Relaxed structures from a DFT study of interstitial Zn at the Ga core of the 90° Shockley partial in GaSb (F-43m)

They can include metastable forms and reference structures, such as a clean host or a free molecule. Learned potentials proposed many of the starting structures, and made any amorphous part.

The defect in the dipole's cell (Ga288Sb288Zn, charge +2), relaxed in r2SCAN:
577
Lattice="21.2393 -21.3152 0.0118 23.7565 21.3152 -0.032 0 0 17.3492" pbc="T T T"
Sb 16.969 -14.638 0.008
Sb 24.475 -14.641 0.004
Ga 19.476 -13.747 0.011
Sb 11.879 -11.103 0.016
Sb 19.44 -11.086 0.009
Sb 26.912 -11.065 0
Ga 21.948 -10.201 0.006
Sb 29.424 -7.555 -0.004
Sb 21.982 -7.542 0.008
Ga 16.983 -6.655 0.002
Ga 31.917 -6.697 0.017
Ga 9.299 -6.636 0.011
Ga 24.489 -6.65 0.004
Sb 9.205 -3.966 0.004
Sb 24.611 -3.99 0.004
Sb 31.967 -4.048 0.016
Ga 4.14 -3.107 0.007
Ga 19.662 -3.109 0.004
Ga 27.122 -3.093 -0.005
Sb 20.028 -0.462 -0.005
Ga 8.574 0.435 0.029
Ga 1.21 0.456 0.019
Sb 22.856 3.109 0
Sb 38.347 3.061 0.002
Sb 15.488 3.254 0.008
Ga 25.381 4.017 -0.002
Ga 40.841 4.018 -0.014
Ga 17.994 4.064 0.017
Sb 33.094 6.602 0.021
Sb 18.057 6.693 0.011
Sb 25.498 6.672 -0.001
Ga 28.021 7.549 0.001
Ga 35.625 7.517 -0.009
Ga 20.549 7.568 0.002
Sb 13.12 10.181 -0.011
Sb 20.569 10.212 0.003
Sb 28.059 10.212 -0.003
Ga 15.605 11.046 0.028
Ga 23.058 11.109 -0.007
Ga 30.577 11.092 0.01
Sb 23.019 13.764 -0.012
Sb 30.55 13.763 -0.01
Ga 18.052 14.573 -0.015
Ga 25.511 14.654 -0.016
Sb 25.402 17.312 -0.024
Ga 20.401 18.182 -0.02
Sb 3.752 -0.452 0.066
Ga 33.072 3.909 0.068
Sb 15.581 13.682 0.069
Ga 34.468 -3.259 0.188
Ga 15.085 0.684 0.325
Sb 34.989 -0.68 0.694
Ga 12.75 0.604 1.275
Sb 37.627 -0.658 1.914
Sb 13.228 -3.885 1.994
Sb 30.619 -11.082 2.143
Ga 13.172 -6.58 2.092
Ga 15.863 -3.076 2.149
Sb 31.105 -0.497 2.121
Ga 26.285 0.465 2.094
Ga 42.51 0.474 2.133
Sb 11.799 3.19 2.058
Ga 6.995 4.085 2.108
Ga 9.397 7.611 2.091
Sb 21.65 17.287 2.147
Ga 24.117 18.195 2.142
Sb 23.773 20.854 2.15
Sb 18.382 -18.192 2.175
Ga 20.867 -17.287 2.177
Sb 20.744 -14.636 2.175
Sb 28.172 -14.599 2.152
Ga 15.653 -13.799 2.178
Ga 23.233 -13.746 2.171
Sb 15.649 -11.111 2.17
Sb 23.195 -11.093 2.171
Ga 33.122 -10.279 2.162
Ga 10.62 -10.179 2.189
Ga 18.172 -10.212 2.18
Ga 25.682 -10.193 2.172
Sb 33.112 -7.655 2.167
Sb 10.632 -7.481 2.171
Sb 18.212 -7.538 2.187
Sb 25.712 -7.544 2.171
Ga 20.74 -6.659 2.179
Ga 28.206 -6.667 2.163
Sb 5.448 -3.966 2.187
Sb 20.869 -3.995 2.186
Sb 28.302 -4.012 2.164
Ga 38.005 -3.272 2.166
Ga 30.798 -3.153 2.187
Ga 23.396 -3.09 2.17
Ga 7.96 -3.039 2.214
Sb 16.464 -0.458 2.244
Sb 23.734 -0.441 2.152
Ga 5.023 0.485 2.213
Ga 18.952 0.457 2.2
Sb 4.568 3.123 2.162
Sb 19.156 3.11 2.18
Sb 26.636 3.11 2.153
Ga 36.931 3.857 2.164
Ga 21.656 4.012 2.172
Ga 29.207 3.969 2.16
Ga 14.298 4.117 2.181
Sb 29.292 6.643 2.161
Sb 36.882 6.566 2.153
Sb 14.322 6.738 2.179
Sb 21.764 6.665 2.17
Ga 16.83 7.549 2.181
Ga 31.838 7.5 2.204
Ga 24.264 7.569 2.167
Sb 16.842 10.184 2.192
Sb 24.303 10.227 2.165
Sb 31.864 10.195 2.176
Ga 19.323 11.082 2.172
Ga 26.809 11.118 2.162
Sb 19.286 13.729 2.169
Sb 26.785 13.782 2.157
Ga 21.76 14.634 2.159
Ga 29.294 14.679 2.16
Ga 35.587 -6.812 2.277
Sb 34.286 3.01 2.29
Sb 35.56 -4.182 2.377
Sb 7.623 -0.366 2.352
Ga 33.551 0.444 2.61
Zn 10.776 0.933 3.158
Sb 12.844 -0.542 3.965
Ga 12.052 -3.117 4.245
Sb 41.228 -0.463 4.239
Ga 29.874 0.45 4.241
Ga 38.652 0.452 4.197
Sb 22.117 -18.198 4.345
Ga 24.583 -17.285 4.348
Sb 16.966 -14.652 4.341
Sb 24.468 -14.641 4.343
Ga 19.475 -13.759 4.342
Ga 26.941 -13.748 4.339
Sb 19.444 -11.099 4.342
Sb 26.899 -11.107 4.337
Ga 14.391 -10.172 4.329
Ga 21.95 -10.212 4.341
Ga 29.381 -10.242 4.322
Sb 21.988 -7.554 4.341
Sb 29.378 -7.612 4.331
Sb 14.412 -7.476 4.304
Ga 31.879 -6.845 4.335
Ga 24.489 -6.652 4.338
Sb 31.88 -4.23 4.331
Sb 24.61 -3.997 4.334
Sb 9.39 -3.826 4.347
Ga 4.113 -3.113 4.344
Ga 27.115 -3.103 4.329
Sb 3.759 -0.453 4.335
Sb 27.386 -0.45 4.304
Ga 1.244 0.467 4.318
Sb 15.462 3.127 4.319
Sb 22.87 3.11 4.338
Sb 38.315 3.095 4.317
Sb 8.151 3.31 4.344
Ga 17.958 4.008 4.347
Ga 25.398 4.012 4.325
Ga 40.837 4.005 4.304
Ga 10.606 4.224 4.296
Sb 18.039 6.654 4.348
Sb 25.513 6.675 4.329
Sb 10.639 6.826 4.271
Ga 20.532 7.544 4.337
Ga 35.626 7.5 4.333
Ga 13.132 7.626 4.348
Ga 28.037 7.561 4.326
Sb 13.12 10.242 4.344
Sb 20.561 10.193 4.335
Sb 28.083 10.234 4.326
Ga 23.048 11.099 4.334
Ga 30.606 11.133 4.334
Sb 23.012 13.754 4.328
Sb 30.611 13.823 4.323
Ga 18.056 14.6 4.347
Ga 25.502 14.646 4.322
Sb 25.386 17.301 4.313
Ga 20.411 18.202 4.311
Sb 11.879 -11.114 4.352
Ga 16.958 -6.621 4.354
Ga 9.381 -6.541 4.351
Sb 39.219 -4.07 4.36
Sb 17.057 -3.946 4.369
Ga 19.632 -3.087 4.351
Sb 20.004 -0.441 4.429
Ga 15.305 0.476 4.402
Ga 22.554 0.461 4.361
Sb 30.433 3.065 4.357
Sb 33.088 6.591 4.405
Ga 15.623 11.043 4.37
Sb 15.605 13.666 4.408
Ga 34.29 -3.287 4.542
Ga 33.055 3.896 4.466
Ga 8.747 0.751 4.606
Sb 33.801 -0.694 5.066
Ga 11.246 0.65 5.815
Sb 31.151 -0.668 6.261
Sb 37.666 -0.504 6.429
Ga 42.492 0.46 6.413
Sb 11.817 3.196 6.382
Sb 18.355 -18.203 6.509
Ga 20.849 -17.302 6.513
Sb 20.733 -14.647 6.516
Sb 28.17 -14.574 6.532
Ga 23.224 -13.758 6.517
Ga 15.7 -13.747 6.509
Sb 15.673 -11.077 6.494
Sb 23.184 -11.103 6.514
Sb 30.623 -11.073 6.499
Ga 10.62 -10.184 6.521
Ga 18.193 -10.2 6.509
Ga 25.671 -10.21 6.506
Ga 33.115 -10.241 6.528
Sb 25.694 -7.562 6.509
Sb 33.109 -7.617 6.533
Sb 10.63 -7.487 6.522
Sb 18.231 -7.537 6.505
Ga 20.754 -6.657 6.508
Ga 28.187 -6.704 6.503
Ga 13.17 -6.593 6.502
Sb 28.253 -4.062 6.505
Sb 5.431 -3.994 6.504
Sb 20.883 -4 6.506
Sb 13.233 -3.901 6.502
Ga 30.743 -3.268 6.48
Ga 37.963 -3.168 6.508
Ga 7.938 -3.072 6.496
Ga 23.409 -3.096 6.505
Sb 23.758 -0.449 6.519
Ga 4.902 0.479 6.509
Ga 26.265 0.482 6.495
Sb 4.573 3.131 6.508
Sb 19.134 3.096 6.521
Sb 26.616 3.124 6.506
Ga 14.316 4.038 6.495
Ga 21.646 3.998 6.504
Ga 29.167 4.007 6.496
Ga 37.037 3.987 6.524
Sb 14.331 6.679 6.494
Sb 21.758 6.657 6.505
Sb 29.277 6.669 6.505
Sb 36.948 6.654 6.5
Ga 16.824 7.539 6.519
Ga 31.814 7.539 6.54
Ga 9.406 7.614 6.473
Ga 24.263 7.554 6.498
Sb 16.843 10.177 6.536
Sb 24.301 10.214 6.498
Sb 31.855 10.22 6.513
Ga 19.328 11.065 6.505
Ga 26.808 11.102 6.495
Sb 19.3 13.709 6.5
Sb 26.778 13.766 6.489
Ga 21.764 14.647 6.495
Ga 29.285 14.655 6.488
Sb 21.657 17.304 6.484
Ga 24.128 18.21 6.482
Sb 23.804 20.871 6.453
Ga 35.596 -6.798 6.582
Sb 35.568 -4.169 6.649
Ga 15.825 -3.022 6.558
Sb 7.414 -0.424 6.559
Ga 18.705 0.455 6.591
Sb 34.517 3.061 6.635
Ga 6.995 4.116 6.558
Sb 16.099 -0.362 6.764
Ga 35.239 0.491 6.944
Sb 11.038 -0.444 8.261
Ga 38.905 0.437 8.547
Ga 30.139 0.452 8.544
Sb 14.449 -7.532 8.648
Ga 11.716 -3.053 8.559
Sb 27.553 -0.454 8.598
Sb 41.388 -0.466 8.618
Sb 30.469 3.094 8.637
Ga 10.674 4.104 8.595
Sb 10.645 6.729 8.618
Sb 25.412 17.319 8.649
Sb 22.109 -18.203 8.683
Ga 24.576 -17.298 8.691
Sb 16.969 -14.638 8.683
Sb 24.478 -14.643 8.684
Ga 19.477 -13.747 8.687
Ga 26.936 -13.696 8.692
Sb 11.879 -11.103 8.695
Sb 19.441 -11.086 8.685
Sb 26.912 -11.059 8.681
Ga 14.404 -10.209 8.67
Ga 21.948 -10.201 8.683
Ga 29.402 -10.189 8.667
Sb 21.983 -7.542 8.684
Sb 29.423 -7.549 8.676
Ga 16.984 -6.654 8.677
Ga 31.917 -6.695 8.694
Ga 9.299 -6.638 8.689
Ga 24.49 -6.65 8.68
Sb 39.209 -4.099 8.652
Sb 9.208 -3.968 8.694
Sb 17.11 -3.992 8.677
Sb 24.611 -3.99 8.68
Sb 31.967 -4.047 8.692
Ga 4.15 -3.098 8.687
Ga 19.661 -3.108 8.679
Ga 27.122 -3.093 8.672
Sb 20.023 -0.462 8.685
Sb 3.814 -0.437 8.732
Ga 1.252 0.458 8.683
Ga 8.578 0.472 8.749
Ga 22.535 0.464 8.662
Sb 8.254 3.138 8.666
Sb 22.856 3.109 8.678
Sb 38.346 3.062 8.677
Sb 15.521 3.241 8.694
Ga 33.07 3.909 8.743
Ga 25.381 4.017 8.673
Ga 40.841 4.019 8.661
Ga 18.001 4.067 8.684
Sb 33.094 6.602 8.697
Sb 18.068 6.697 8.687
Sb 25.498 6.673 8.674
Ga 28.02 7.549 8.676
Ga 35.624 7.516 8.667
Ga 13.129 7.571 8.662
Ga 20.554 7.574 8.676
Sb 13.123 10.194 8.663
Sb 20.576 10.218 8.678
Sb 28.06 10.213 8.672
Ga 15.609 11.054 8.704
Ga 23.063 11.115 8.667
Ga 30.577 11.092 8.684
Sb 15.584 13.688 8.744
Sb 23.025 13.77 8.663
Sb 30.551 13.764 8.668
Ga 18.055 14.577 8.659
Ga 25.517 14.661 8.659
Ga 20.404 18.185 8.654
Ga 34.468 -3.259 8.864
Ga 14.956 0.682 9.022
Sb 34.989 -0.68 9.37
Ga 12.672 0.671 10.022
Sb 37.628 -0.657 10.588
Sb 13.234 -3.871 10.686
Sb 11.876 3.153 10.717
Sb 18.382 -18.193 10.848
Sb 28.18 -14.608 10.833
Ga 23.234 -13.747 10.849
Sb 15.649 -11.112 10.848
Sb 23.195 -11.093 10.847
Sb 30.623 -11.089 10.824
Ga 33.122 -10.278 10.84
Sb 33.113 -7.655 10.843
Sb 25.711 -7.542 10.849
Ga 28.206 -6.666 10.844
Ga 13.171 -6.563 10.771
Sb 28.302 -4.011 10.842
Ga 38.005 -3.271 10.841
Ga 23.394 -3.089 10.845
Ga 15.861 -3.048 10.82
Sb 31.105 -0.497 10.796
Sb 23.733 -0.44 10.829
Ga 26.283 0.466 10.769
Ga 42.522 0.474 10.8
Sb 4.583 3.107 10.842
Sb 26.633 3.111 10.831
Ga 36.931 3.857 10.839
Ga 21.646 4.009 10.848
Ga 29.205 3.97 10.836
Ga 7.01 4.072 10.808
Ga 14.282 4.159 10.82
Sb 29.291 6.644 10.837
Sb 36.881 6.566 10.829
Sb 21.762 6.662 10.845
Ga 9.406 7.601 10.781
Ga 24.261 7.567 10.842
Sb 24.302 10.225 10.84
Ga 19.332 11.093 10.846
Ga 26.807 11.117 10.838
Sb 19.292 13.738 10.843
Sb 26.784 13.78 10.832
Ga 21.766 14.64 10.833
Ga 29.291 14.679 10.839
Sb 21.655 17.292 10.82
Ga 24.123 18.198 10.815
Sb 23.792 20.858 10.809
Ga 20.867 -17.289 10.853
Sb 20.745 -14.638 10.85
Ga 15.653 -13.8 10.854
Ga 10.619 -10.172 10.866
Ga 18.172 -10.21 10.855
Ga 25.681 -10.191 10.852
Sb 10.632 -7.472 10.853
Sb 18.212 -7.537 10.863
Ga 20.739 -6.656 10.855
Sb 5.451 -3.971 10.864
Sb 20.867 -3.993 10.862
Ga 30.798 -3.154 10.864
Ga 7.956 -3.027 10.902
Sb 16.419 -0.432 10.917
Ga 5.075 0.466 10.91
Ga 18.91 0.454 10.878
Sb 19.148 3.107 10.854
Sb 14.351 6.765 10.851
Ga 31.837 7.502 10.879
Ga 16.847 7.57 10.855
Sb 16.855 10.2 10.866
Sb 31.864 10.198 10.851
Ga 35.588 -6.811 10.953
Sb 34.285 3.01 10.965
Sb 35.561 -4.182 11.052
Sb 7.665 -0.361 11.073
Ga 33.551 0.444 11.286
Sb 12.673 -0.392 12.544
Ga 12.069 -2.985 12.9
Sb 41.234 -0.463 12.907
Ga 29.875 0.451 12.915
Ga 38.656 0.451 12.869
Ga 10.657 4.122 12.907
Sb 10.651 6.745 12.931
Sb 22.116 -18.201 13.018
Ga 24.585 -17.295 13.018
Sb 16.966 -14.653 13.015
Sb 24.471 -14.648 13.017
Ga 19.474 -13.759 13.016
Ga 26.945 -13.754 13.013
Sb 11.879 -11.111 13.027
Sb 19.443 -11.099 13.017
Sb 26.9 -11.112 13.013
Ga 29.384 -10.25 13.001
Ga 14.39 -10.165 13.004
Ga 21.949 -10.211 13.015
Sb 21.986 -7.552 13.015
Sb 29.38 -7.618 13.009
Sb 14.41 -7.47 12.979
Ga 31.879 -6.848 13.012
Ga 16.956 -6.613 13.027
Ga 24.487 -6.65 13.014
Ga 9.382 -6.51 13.028
Sb 31.881 -4.232 13.007
Sb 39.219 -4.071 13.035
Sb 24.609 -3.995 13.009
Sb 17.049 -3.94 13.038
Sb 9.408 -3.797 13.026
Ga 4.108 -3.118 13.018
Ga 19.623 -3.084 13.026
Ga 27.113 -3.1 13.005
Sb 3.75 -0.459 13.006
Sb 27.386 -0.448 12.979
Ga 1.242 0.464 12.99
Ga 22.546 0.461 13.035
Sb 15.435 3.105 12.959
Sb 22.861 3.11 13.015
Sb 30.433 3.066 13.032
Sb 38.315 3.094 12.991
Sb 8.195 3.233 13
Ga 17.922 3.994 13.014
Ga 25.391 4.012 13.003
Ga 40.837 4.003 12.978
Sb 18.034 6.644 13.019
Sb 25.511 6.674 13.004
Ga 20.524 7.538 13.011
Ga 35.625 7.503 13.008
Ga 13.123 7.611 13.014
Ga 28.036 7.562 13.001
Sb 13.117 10.23 13.02
Sb 20.558 10.188 13.009
Sb 28.084 10.235 13.001
Ga 15.619 11.038 13.043
Ga 23.044 11.095 13.008
Ga 30.607 11.139 13.009
Sb 23.009 13.75 13.002
Sb 30.616 13.829 12.999
Ga 18.055 14.598 13.021
Ga 25.498 14.641 12.997
Sb 25.382 17.297 12.987
Ga 20.411 18.201 12.984
Sb 19.997 -0.439 13.095
Ga 15.153 0.438 13.055
Ga 33.055 3.897 13.14
Sb 33.088 6.593 13.079
Sb 15.603 13.662 13.083
Ga 34.29 -3.289 13.218
Ga 8.781 0.667 13.345
Sb 33.802 -0.695 13.742
Ga 11.067 0.658 14.342
Sb 31.151 -0.668 14.936
Sb 11.811 3.136 15.049
Sb 37.669 -0.506 15.102
Ga 42.486 0.457 15.086
Ga 14.287 4.02 15.129
Ga 9.418 7.574 15.122
Sb 23.794 20.868 15.123
Sb 18.353 -18.205 15.183
Ga 20.846 -17.303 15.185
Sb 20.731 -14.648 15.189
Sb 28.176 -14.603 15.196
Ga 23.223 -13.759 15.185
Ga 15.7 -13.746 15.182
Sb 15.672 -11.076 15.167
Sb 23.183 -11.104 15.186
Sb 30.628 -11.105 15.168
Ga 33.113 -10.251 15.201
Ga 10.619 -10.176 15.195
Ga 18.192 -10.198 15.182
Ga 25.671 -10.21 15.177
Sb 25.693 -7.563 15.182
Sb 33.108 -7.626 15.208
Sb 10.631 -7.478 15.192
Sb 18.229 -7.535 15.177
Ga 20.752 -6.656 15.182
Ga 28.187 -6.704 15.176
Ga 13.164 -6.564 15.167
Sb 28.252 -4.062 15.179
Sb 5.42 -4.01 15.176
Sb 20.88 -3.999 15.178
Sb 13.215 -3.869 15.155
Ga 30.743 -3.268 15.155
Ga 37.963 -3.17 15.182
Ga 7.912 -3.062 15.166
Ga 23.407 -3.095 15.18
Ga 15.81 -3.026 15.231
Sb 7.32 -0.445 15.248
Sb 23.759 -0.449 15.189
Ga 4.842 0.46 15.209
Ga 26.266 0.483 15.169
Sb 4.573 3.118 15.175
Sb 19.112 3.096 15.191
Sb 26.616 3.125 15.179
Ga 21.631 3.995 15.181
Ga 29.168 4.008 15.171
Ga 37.038 3.987 15.198
Ga 7.009 4.082 15.18
Sb 14.327 6.663 15.161
Sb 21.751 6.653 15.18
Sb 29.278 6.671 15.179
Sb 36.948 6.654 15.174
Ga 16.816 7.532 15.186
Ga 24.257 7.55 15.173
Ga 31.815 7.542 15.215
Sb 16.84 10.17 15.209
Sb 24.296 10.208 15.173
Sb 31.856 10.223 15.187
Ga 19.324 11.061 15.178
Ga 26.802 11.094 15.17
Sb 19.297 13.705 15.174
Sb 26.77 13.756 15.164
Ga 21.761 14.643 15.169
Ga 29.274 14.645 15.16
Sb 21.654 17.301 15.159
Ga 24.124 18.206 15.155
Ga 35.595 -6.803 15.257
Sb 35.568 -4.173 15.324
Ga 18.696 0.455 15.254
Sb 34.518 3.061 15.309
Sb 16.092 -0.367 15.385
Ga 35.242 0.49 15.617
Sb 11.054 -0.426 16.861
Ga 11.704 -3.027 17.223
Ga 38.903 0.436 17.222
Ga 30.14 0.453 17.218
Ga 10.62 4.079 17.204
Ga 24.573 -17.294 17.346
Ga 26.937 -13.703 17.347
Ga 14.403 -10.205 17.341
Ga 29.403 -10.197 17.328
Sb 14.446 -7.525 17.309
Sb 39.207 -4.103 17.328
Sb 17.109 -3.991 17.344
Sb 27.553 -0.453 17.271
Sb 41.386 -0.468 17.294
Ga 22.539 0.463 17.333
Sb 8.217 3.105 17.325
Sb 30.471 3.094 17.31
Sb 10.641 6.707 17.293
Ga 13.124 7.554 17.324
Sb 22.105 -18.202 17.356
